Simulation summary

r2SCAN predicts that a 2D sheet of TiVSn₂S₈ [#10] (2 monolayers) has a mean density of states in a window of roughly ±0.2 eV centred on E_F of 0.163 states/eV per atom, a spin polarization near E_F of 82.55 % and a maximum site-projected spin moment of 1.023 Bohr magnetons.
PET-OMAD-S (machine-learned potential) predicts that Nb substituting for Ta in TaTi3Si2Ge2 [Pmm2] (1 in 4) has a substitutional energy of -0.3 eV.
r2SCAN predicts that the neutral P vacancy (VP) (site 2 of 3) in Ga₈P₇As [#42] (32-atom host supercell) has an average outward movement of the atoms coordinating the defect site of -0.145 angstrom and a maximum atomic displacement in the host lattice of 0.703 angstrom.
PBEsol gives Ca substituting for Pb in rock-salt PbSe [Fm-3m] (1 in 16) a substitutional energy of -2.9 eV.
HSE06 gives Ag substituting for Mg (site 5 of 7) in Mg14ZrAl [Amm2] (1 in 28) a mean density of states in a window of roughly ±0.4 eV centred on E_F of 0.377 states/eV per atom.
MS-PBEl gives a Fe dopant on a vanadium site (Fe_V) (site 2 of 2) in NbV₄B₆ [#65] (1 out of 16) (remark: doubtful: it includes the strain energy of another functional's geometry) a substitutional energy of 1.6 eV.
DD-r2SCANH predicts that a neutral In-on-Al antisite in InGaAl2P4 [Pmm2] (64-atom cell) has a computed maximum gap around the Fermi energy of 2.401 eV and a computed gap between the highest occupied and lowest unoccupied levels of 2.401 eV.
r2SCAN predicts that the (112̄0) facet of Nb₃TiC₂Ge₂ [#156] (thickness t = 7.9 Å) has a nearest-neighbor distance averaged over all atoms of 2.240 angstrom, a vertical distance between the film's topmost and bottommost nuclei of 6.664 angstrom and a smallest interatomic separation of 2.050 angstrom.